First-principles data

SCAN gives cubic YPt2In in Fm-3m (remark: doubtful: it includes the strain energy of another functional's geometry) an E_f of -1.1 eV atom⁻¹.
PBEsol gives rhombohedral CdHgZn2Se4 in R3m an E_f of -0.5 eV atom⁻¹.
MS-PBEl gives triclinic AgCuAlTe3 in P1 (remark: doubtful: it includes the strain energy of another functional's geometry) an E_f of -0.2 eV atom⁻¹.
r2SCAN predicts that orthorhombic Ti5Cu in Cmmm has an E_f of 0.0 eV atom⁻¹.
PBEsol predicts that orthorhombic In3GaAs3Sb in Pmm2 has an E_f of -0.2 eV atom⁻¹.
PBEsol predicts that trigonal Zr2N2Se in P-3m1 has an E_f of -1.8 eV atom⁻¹.
r2SCAN gives rhombohedral In3Al2N3P2 in R3m an E_f of -0.4 eV atom⁻¹.
rev-vdW-DF2 gives rhombohedral RbK2LaBr6 in R3 an E_f of -2.2 eV atom⁻¹.
HSE06 predicts that tetragonal BaAu2P4 in I4/mmm (remark: doubtful: it includes the strain energy of another functional's geometry) has an E_f of -0.4 eV atom⁻¹.
LDA predicts that monoclinic ZrMoSi2 in P21/m (remark: doubtful: it includes the strain energy of another functional's geometry) has an E_f of -0.6 eV atom⁻¹.
r²SCAN+SOC predicts that hexagonal Sc2ZnC in P63/mmc (remark: doubtful: it includes the strain energy of another functional's geometry) has an E_f of -0.5 eV atom⁻¹.
HSE06 gives Zr4AuCu in I422 an E_f of -0.2 eV atom⁻¹.
PBEsol gives tetragonal B7NP6 in I-4m2 an E_f of -0.4 eV atom⁻¹.
PBEsol predicts that tetragonal Cs5AuO2S in P4/mmm has an E_f of -1.0 eV atom⁻¹.
HSE06 predicts that Al4TiSnO10 in Amm2 has an E_f of -2.8 eV atom⁻¹.
HSE06 gives LiNbO3-type magnesium metastannate (remark: doubtful: it includes the strain energy of another functional's geometry) an E_f of -2.1 eV atom⁻¹.
r2SCAN gives rhombohedral Ga2NP in R3m an E_f of -0.3 eV atom⁻¹.
PET-MAD-S 1.6 (machine-learned potential) gives Cd2ZnF6 in P-3m1 an E_f of -2.4 eV atom⁻¹.
PET-OMat-S (machine-learned potential) gives tetragonal RbCsSe in P4/nmm an E_f of -1.0 eV atom⁻¹.
SG4 gives tetragonal Cs2SeF2Cl4 in I4/mmm (remark: doubtful: it includes the strain energy of another functional's geometry) an E_f of -1.5 eV atom⁻¹.
optB88-vdW gives orthorhombic TaIr in Cmcm an E_f of -0.6 eV atom⁻¹.
AM05 gives RbInS2 in R-3m an E_f of -1.0 eV atom⁻¹.
rMS-RPBEl predicts that Sr3Ag2Sn2P4 in P-3m1 (remark: doubtful: it includes the strain energy of another functional's geometry) has an E_f of -0.5 eV atom⁻¹.
r2SCAN gives Nb2TiSiC4 in P3m1 an E_f of -0.1 eV atom⁻¹.